Calculated properties

MoAl3 (Immm), treated as non-magnetic; r2SCAN; formation energy: -0.29 eV per atom
potassium hexachloroniobate(V) (R3); r2SCAN+rVV10; formation energy: -1.78 eV per atom
mercury(II) molybdate (C2/c); r2SCAN; formation energy: -1.58 eV per atom
CdAsS3 (C2/m); r2SCAN+rVV10; formation energy: -0.34 eV per atom
BiSbCl4 (P2_1); r2SCAN+rVV10; formation energy: -0.94 eV per atom
β-strontium cyanamide; HSE06; formation energy: -0.86 eV per atom; vs experiment: SrCN2 (phase not stated): formation enthalpy = -72.5 kcal/mol (298 K)
LaMg2Si2 (P4/mmm); r2SCAN; formation energy: -0.53 eV per atom
La2Pt2I (P6_3/mmc); r2SCAN+rVV10; formation energy: -1.24 eV per atom
Ge2Sb2Se3S2 (Cm); optB86b-vdW; formation energy: -0.27 eV per atom
AlPBr4Cl4 (P-4m2); r2SCAN+D4; formation energy: -0.98 eV per atom
InGa2AsP2 (C2); r2SCAN+rVV10; formation energy: -0.42 eV per atom
TlIrBr6 (R-3); rev-vdW-DF2; formation energy: -0.32 eV per atom